formula & functional & remark & relative energy of substitutional In, referenced to the most stable In state there [eV] & energy of substitutional In paired with an Ru-site vacancy, relative to the lowest-energy In state there [eV] \\
\hline
volume diffusion of indium in ruthenium & RPBE & the same calculation in r2SCAN missed its lab check & 0.00 & 2.14 \\